Calculated properties

[r2SCAN] low-density amorphous InGaZnO4 (4.75 g/cm³), O atom (bonded to 1 Ga and 2 Zn; 3.84 Å from the defect) at interstitial H (charge -1; as a hydroxyl; nearest metals Zn at 2.4 Å, Zn at 2.4 Å, Zn at 2.5 Å, Zn at 2.5 Å and Ga at 2.6 Å) (remark: such values missed their lab check; a learned potential made the glass; it may ionize in a larger cell; metals trap two of the electrons, and in HSE06 such forms are almost never as stable as charge +1): ¹⁷O quadrupole coupling C_Q (eQV_zz/h) = 5.07 MHz, electric field gradient asymmetry parameter = 0.22